First-principles data

Formula; Space group; System; Method; Remark; Magnetic moment per atom [Bohr magnetons per atom]
O'3-sodium nickel oxide; -; biaxially strained by -2.4% in the (001) plane; DFT-r2SCAN; -; 0.25
Li12Mn4SO11; Amm2; biaxially strained by +3% in the (010) plane, cell otherwise fixed; DFT-PBEsol; not the ground state; 0.56
Cs2CoSiO4; Cmc21; -; DFT-r2SCAN; -; 0.00
C14 Laves phase TiFe2; P63/mmc; -; DFT-r2SCAN; doubtful; 1.05
V2AgO4; I41/amd; spins ferromagnetic; DFT-PBE; -; 0.43
AgFeVF6; P42nm; -; DFT-r2SCAN; -; 0.67
CoCu; P-3m1; -; DFT (LDA); -; 0.77
PbFe2TiO6; R3; biaxially strained by -0.5% in the (0001) plane; PBE+U; -; 0.00